Computed values

r2SCAN with spin-orbit coupling gives Hg4I7Br (Pmm2) a share of the conduction edge's spins on one axis in r2SCAN of 61 % and a valley splitting of the valence edge in r2SCAN of 0.000 meV. r2SCAN with spin-orbit coupling gives RbBaIrH6 (F-43m) a share of the conduction edge's spins on one axis in r2SCAN of 50 %, an overall share of the conduction edge's spins on one axis in r2SCAN of 33 % and a valley splitting of the valence edge in r2SCAN of 0.000 meV.